Computed values

Within revPBE+D3(BJ), MgCdO2 in P4/mmm is found to have an incompressibility of 140 GPa.

Within GGA-PBEsol, GaBP2 in #156 is found to have an incompressibility of 112 GPa.

Cd4Se2STe in #6 was studied in PET-OMat-S (machine-learned potential), where its incompressibility equals 43 GPa.

Within MACE-MPA-0 (machine-learned potential), ZnHfO3 in #161 (remark: doubtful) is found to have an incompressibility of 187 GPa.